First-principles data

With HSE, we obtain for InVO4 [Cmcm] a calculated minimum direct band gap of 4.839 eV.